Computed values

r²SCAN gives CoFeTaNb glass (atomic ratio Co:Fe:Ta:Nb = 50:21:17:12) (remark: a learned potential made the glass) a density of 10.54 g/cm^3, a mean coordination number (MCN) of 12.6, an average bond length of 2.664 angstrom and an E_form of 0.0662 eV/atom.
a learned potential gives Si–O–N glass (36.3 at.% Si, 45.9 at.% O and 17.8 at.% N) a density of 2.506 g/cm^3, a number density n of 75.35 atoms/nm³ and a mean coordination of the cations of 3.995.
r2SCAN+rVV10 predicts that GeTe9 glass (remark: a learned potential made the glass) has a density of 5.575 g/cm^3, a Young's modulus E of 18.3 GPa, a mean coordination number (MCN) of 2.43 and an E_form of 0.107 eV/atom.
r2SCAN+rVV10 predicts that amorphous Si33Se67 (remark: a learned potential made the glass) has a density of 3.247 g/cm^3, a Young's modulus E of 12.0 GPa, a mean coordination number (MCN) of 2.66, an average bond length of 2.292 angstrom and an E_form of -0.390 eV/atom.
r2SCAN+rVV10 predicts that GeSeS glass (atomic ratio Ge:Se:S = 14:80:6) (remark: a learned potential made the glass) has a density of 4.064 g/cm^3, a Young's modulus E of 11.9 GPa, a mean coordination number (MCN) of 2.28, an average bond length of 2.354 angstrom and an E_form of -0.0366 eV/atom.
r2SCAN+rVV10 gives amorphous Zr72Si28 oxide (remark: a learned potential made the glass) a density of 4.578 g/cm^3, a Young's modulus E of 124 GPa, an average cation coordination of 5.78, an average bond length of 2.041 angstrom and an E_form of -3.44 eV/atom.
r2SCAN+rVV10 gives Hf–Al–Ta–O glass (20.3 at.% Hf, 10.3 at.% Al, 3.8 at.% Ta and 65.6 at.% O) (remark: a learned potential made the glass) a density of 7.842 g/cm^3, a Young's modulus E of 143 GPa, an average cation coordination of 5.87, an average bond length of 2.021 angstrom and an E_form of -3.50 eV/atom.
r2SCAN+rVV10 gives amorphous Sc36Hf34Zr30 oxide (remark: a learned potential made the glass) a density of 6.423 g/cm^3, a Young's modulus E of 144 GPa, an average cation coordination of 6.23, an average bond length of 2.112 angstrom and an E_form of -3.74 eV/atom.
r2SCAN+rVV10 gives Al–La–Nb–O glass (18.4 at.% Al, 10.3 at.% La, 8.1 at.% Nb and 63.2 at.% O) (remark: a learned potential made the glass) a density of 4.621 g/cm^3, a Young's modulus E of 96.0 GPa, an average cation coordination of 5.50, an average bond length of 2.103 angstrom and an E_form of -3.30 eV/atom.
r2SCAN+rVV10 gives In–Sn–Zn–Ga–O glass (22.4 at.% In, 7.6 at.% Sn, 7.6 at.% Zn, 2.4 at.% Ga and 60 at.% O) (remark: a learned potential made the glass) a density of 6.570 g/cm^3, a Young's modulus E of 102 GPa, an average cation coordination of 5.39, an average bond length of 2.103 angstrom and an E_form of -1.75 eV/atom.
r2SCAN+rVV10 gives In–Zr–Ga–O glass (26.7 at.% In, 6.2 at.% Zr, 5.8 at.% Ga and 61.2 at.% O) (remark: a learned potential made the glass) a density of 6.433 g/cm^3, a Young's modulus E of 111 GPa, an average cation coordination of 5.57, an average bond length of 2.123 angstrom and an E_form of -2.16 eV/atom.
a learned potential predicts that Si–Al–O glass (27.6 at.% Si, 6.9 at.% Al and 65.5 at.% O) has a density of 2.248 g/cm^3, a number density n of 67.38 atoms/nm³ and a mean coordination of the cations of 4.016.
r2SCAN+rVV10 predicts that amorphous La47Hf30Al23 oxide (remark: a learned potential made the glass) has a density of 6.654 g/cm^3, a Young's modulus E of 99.9 GPa, an average cation coordination of 6.17, an average bond length of 2.266 angstrom and an E_form of -3.65 eV/atom.
r2SCAN+rVV10 gives Zr–Al–O glass (24.9 at.% Zr, 10.2 at.% Al and 65 at.% O) (remark: a learned potential made the glass) a density of 4.943 g/cm^3, a Young's modulus E of 134 GPa, an average cation coordination of 5.96, an average bond length of 2.058 angstrom and an E_form of -3.53 eV/atom.
r2SCAN+rVV10 gives Al–Hf–O–N glass (22.3 at.% Al, 19 at.% Hf, 32.8 at.% O and 25.8 at.% N) (remark: a learned potential made the glass) a density of 6.842 g/cm^3, a Young's modulus E of 175 GPa, an average cation coordination of 5.07, an average bond length of 2.005 angstrom and an E_form of -2.54 eV/atom.
a learned potential predicts that amorphous As40Se60 has a density of 4.254 g/cm^3, a number density n of 33.12 atoms/nm³ and an average CN of 2.407.
r2SCAN+rVV10 predicts that Si–Ge–O glass (26.7 at.% Si, 6.7 at.% Ge and 66.7 at.% O) (remark: a learned potential made the glass) has a density of 2.540 g/cm^3, a Young's modulus E of 60.6 GPa, an average cation coordination of 4.00, an average bond length of 1.647 angstrom and an E_form of -2.71 eV/atom.
r2SCAN+rVV10 predicts that La–Ti–Hf–Si–O glass (17 at.% La, 10.8 at.% Ti, 5.4 at.% Hf, 2.9 at.% Si and 63.8 at.% O) (remark: a learned potential made the glass) has a density of 5.872 g/cm^3, a Young's modulus E of 95.9 GPa, an average cation coordination of 6.28, an average bond length of 2.261 angstrom and an E_form of -3.61 eV/atom.
r2SCAN+rVV10 gives amorphous In59Hf24Si17 oxide (remark: a learned potential made the glass) a density of 6.681 g/cm^3, a Young's modulus E of 99.7 GPa, an average cation coordination of 5.41, an average bond length of 2.067 angstrom and an E_form of -2.50 eV/atom.
r2SCAN+rVV10 gives GeSbTeSe glass (atomic ratio Ge:Sb:Te:Se = 11:25:37:27) (remark: a learned potential made the glass) a density of 5.376 g/cm^3, a Young's modulus E of 19.6 GPa, a mean coordination number (MCN) of 2.62, an average bond length of 2.708 angstrom and an E_form of -0.0733 eV/atom.
r2SCAN+rVV10 gives Si–Mg–O–N glass (29.5 at.% Si, 9.8 at.% Mg, 44.3 at.% O and 16.4 at.% N) (remark: a learned potential made the glass) a density of 2.735 g/cm^3, a Young's modulus E of 117 GPa, an average cation coordination of 4.17, an average bond length of 1.777 angstrom and an E_form of -2.41 eV/atom.
r2SCAN+rVV10 gives Si–P–Ca–O glass (18.9 at.% Si, 9.9 at.% P, 4.3 at.% Ca and 66.9 at.% O) (remark: a learned potential made the glass) a density of 2.362 g/cm^3, a Young's modulus E of 52.5 GPa, an average cation coordination of 4.24, an average bond length of 1.724 angstrom and an E_form of -2.80 eV/atom.
r2SCAN+rVV10 predicts that Ta–Si–O glass (22.5 at.% Ta, 7.1 at.% Si and 70.4 at.% O) (remark: a learned potential made the glass) has a density of 6.187 g/cm^3, a Young's modulus E of 85.8 GPa, an average cation coordination of 5.15, an average bond length of 1.882 angstrom and an E_form of -3.00 eV/atom.
r²SCAN gives amorphous Co40Fe40B20 (remark: a learned potential made the glass) a density of 7.837 g/cm^3, a mean coordination number (MCN) of 12.3, an average bond length of 2.444 angstrom and an E_form of 0.00192 eV/atom.
r²SCAN predicts that CoFeSiB glass (atomic ratio Co:Fe:Si:B = 40:20:14:26) (remark: a learned potential made the glass) has a density of 7.153 g/cm^3, a mean coordination number (MCN) of 11.6, an average bond length of 2.382 angstrom and an E_form of -0.0884 eV/atom.
a learned potential gives Si–La–O–N glass (24.2 at.% Si, 13.6 at.% La, 49.2 at.% O and 13.1 at.% N) a density of 4.124 g/cm^3, a number density n of 70.22 atoms/nm³ and a mean coordination of the cations of 5.132.
r2SCAN+rVV10 predicts that Si–Li–O glass (29 at.% Si, 8.7 at.% Li and 62.3 at.% O) (remark: a learned potential made the glass) has a density of 2.302 g/cm^3, a Young's modulus E of 70.9 GPa, an average cation coordination of 3.92, an average bond length of 1.705 angstrom and an E_form of -2.89 eV/atom.
a learned potential gives GaGeTe glass (atomic ratio Ga:Ge:Te = 8:34:58) a density of 5.338 g/cm^3, a number density n of 30.83 atoms/nm³ and an average CN of 2.999.
r2SCAN+rVV10 gives amorphous Sn49Al22W19Zn10 oxide (remark: a learned potential made the glass) a density of 6.021 g/cm^3, a Young's modulus E of 110 GPa, an average cation coordination of 5.33, an average bond length of 1.969 angstrom and an E_form of -2.12 eV/atom.
r²SCAN predicts that Ni7Mo3 glass (remark: a learned potential made the glass) has a density of 9.571 g/cm^3, a mean coordination number (MCN) of 12.2, an average bond length of 2.569 angstrom and an E_form of 0.131 eV/atom.
r²SCAN gives CoFeSiB glass (atomic ratio Co:Fe:Si:B = 51:21:16:12) (remark: a learned potential made the glass) a density of 7.523 g/cm^3, a mean coordination number (MCN) of 12.2, an average bond length of 2.462 angstrom and an E_form of -0.0925 eV/atom.
r2SCAN+rVV10 predicts that Hf–La–Si–O glass (20.9 at.% Hf, 9.4 at.% La, 4.5 at.% Si and 65.1 at.% O) (remark: a learned potential made the glass) has a density of 7.552 g/cm^3, a Young's modulus E of 109 GPa, an average cation coordination of 6.17, an average bond length of 2.189 angstrom and an E_form of -3.65 eV/atom.